Within HSE06, Rb<sub>2</sub>Ag<sub>2</sub>ZrSe<sub>4</sub> [C222] is found to have a theoretical electronic band gap of 2.5 eV.

Within rVV10, C<sub>14</sub>H<sub>24</sub>Si<sub>2</sub> [C2/m] is found to have a theoretical electronic band gap of 4.4 eV.

Within rSCAN, Al<sub>7</sub>P<sub>4</sub>Sb<sub>3</sub> [R3m] (remark: doubtful: it includes the strain energy of another functional's geometry) is found to have a ΔH<sub>f</sub> of -0.5 eV per atom.

Within PBEsol, Lu<sub>3</sub>PBi<sub>2</sub> [P-3m1] is found to have a volume per atom of 26 Å³ per atom.